[GGA-PBEsol] trigonal Ga2NP (space group P3m1, trigonal), P = 10 GPa: average volume per atom = 14 Å³/atom
[SevenNet-l3i5 (machine-learned potential)] monoclinic HfO6Pb2Ru (space group C2/m, monoclinic): formation energy = -1.8 eV/atom
[PBE+U] V2OsO6 (space group P42/mnm): formation energy = -2.1 eV/atom
[PBE0@PBE] monoclinic Mg3Pb3S4Se2 (space group Cm, monoclinic): theoretical E_gap = 2.0 eV
[CHGNet 0.3.0 (machine-learned potential)] CoNi3Si4 (space group Pm) (remark: doubtful: it relaxed to a cell whose proportions differ from the given one's by over 8%): average volume per atom = 12 Å³/atom
[r²SCAN] Si2N2O (space group Cmc21), -3% biaxial strain in the (010) plane, other dimensions held (remark: without LO-TO splitting): highest Γ-point phonon frequency = 1113 cm-1
[GGA-PBEsol] SrMgSe2 (space group R-3m), -2.25% biaxial strain in the (0001) plane: average volume per atom = 24 Å³/atom
[PET-OMat-S (machine-learned potential)] hexagonal Co3Ge2Hf3Si (space group P-62m, hexagonal): average volume per atom = 15 Å³/atom